Computed values

formula	method	remark	breaking Ti-Cl bond distance at the TS [Å]	net charge on the adsorbate at the saddle point (Bader partitioning) [e]	ΔZPE‡ (forward) [eV]
formation of Ti(CH3)Cl* and an adsorbed chlorine atom from Ti(CH3)Cl2* on silicon-terminated C49-type TiSi2(021) (Miller indices for a < c < b)	rev-vdW-DF2	the saddle has no imaginary mode on a rigid slab; the barrier may be far too high, as the path may not begin at the reactant's lowest pose; the saddle is mainly another motion than the bond's breaking	2.49	-0.46	-0.01